First-principles data

OFR2 gives Sr4SeS3 (Pm-3m) a calculated band-gap energy of 2.48 eV.

PBEsol+U gives SrCu2O4 (Pmna) a calculated band-gap energy of 0.75 eV.

LAK gives In2BP3 (I-4m2) a calculated band-gap energy of 0.86 eV.

r2SCAN0+SOC gives BeAg2GeS4 (I-4) (+1.12% shear deformation between [110] and [001]) a calculated band-gap energy of 3.62 eV.

CAM-B3LYP predicts that tetragonal PbO (uniaxially strained by -0.8% along [100]) has a calculated band-gap energy of 4.50 eV. In experiments on unstrained PbO (α-PbO litharge, tetragonal, P4/nmm), the band gap is 1.92 eV.

HSEsol predicts that PtTe5 (P2/m) (+3.38% shear deformation between [010] and [100]) has a calculated band-gap energy of 0.00 eV.

HSE06 predicts that ScSnIO6 (P312) ((0001) biaxial strain, ε = +1.2%) has a calculated band-gap energy of 2.15 eV.

HSE06 gives Mg2GeO4 (Fd-3m) (uniaxially strained by +3.6% along [001]) a calculated band-gap energy of 5.06 eV. As measured, Mg2GeO4 (spinel, Fd-3m) has an optical gap of 5.1 eV (film, spectroscopic ellipsometry).